First-principles data

substitutional Co on the Si site at the coherent C54 TiSi2(001)/O-terminated α-quartz SiO2(0001) interface, substituting for Si 1.3 Å from the interface plane, 1 solute per 0.59 nm², 1:1 surface-cell match, 0.1° rotation, SiO2 strained -2.9% and -3.4%, a < b < c setting; r²SCAN (remark: not checked against measurements; an idealized interface, with no sites tried inside the SiO2); solute binding energy relative to a substitutional site in bulk TiSi2, negative if bound -1.39 eV
P_Si at the coincidence-site interface between C54 TiSi2(001) and bilayer graphene, substituting on the most compressed Si site, one solute atom per 0.59 nm², matched at 1:4 surface cells, rotated by 0.1°, graphene strained by -2.8% and -3.4%, with a the shortest axis and c the longest; r²SCAN+rVV10 (remark: not checked against measurements; an idealized interface, with no sites tried inside the graphene); solute binding energy relative to a substitutional site in bulk TiSi2, negative if bound 0.17 eV
Ru substituting for Si at the coincidence interface of C54 TiSi2(001) with Ti-terminated TiN(111), one solute atom per 1.38 nm², matched at 7:19 surface cells, rotated by 4.2°, TiN strained by -3.1% and -3.6%, with a the shortest axis and c the longest; RPBE (remark: not checked against measurements; an idealized interface, with no sites tried inside the TiN; may depend strongly on the coverage; the host has moments that may be an artifact; the interface was relaxed in a higher electronic state; the solute relaxes over 1 Å off that site); energy change on moving the solute from a substitutional site in bulk TiSi2 to the most stable segregation site -1.99 eV
substitutional Co on Si sites at the (113) twin boundary of C54-TiSi2, 0.72 nm² of boundary area per solute atom, cell axes in order of increasing length a, b, c; r²SCAN (remark: not checked against measurements); energy change on moving the solute from a substitutional site in bulk TiSi2 to the most stable segregation site -2.51 eV
P substituting for Si at the coincidence interface of C54 TiSi2(001) with Ta-terminated WC-type TaN(0001), substituting on the most open Si site, one solute atom per 1.38 nm², matched at 7:19 surface cells, rotated by 4.2°, TaN strained by -1.2% and -1.8%, with a the shortest axis and c the longest; r²SCAN (remark: not checked against measurements; an idealized interface, with no sites tried inside the TaN; the host has moments that may be an artifact); solute binding energy relative to a substitutional site in bulk TiSi2, negative if bound 0.12 eV
Ta substituting for Ti at the coincidence interface of C54 TiSi2(001) with Si-terminated 3C-SiC(111), 1 solute per 0.59 nm², 3:7 surface-cell coincidence, twist 10.7°, SiC strain 1.6% and 1%, axes set so that a < b < c; GGA-PBEsol (remark: not checked against measurements; an idealized interface, with no sites tried inside the SiC); energy change on moving the solute from a substitutional site in bulk TiSi2 to the most stable segregation site 0.14 eV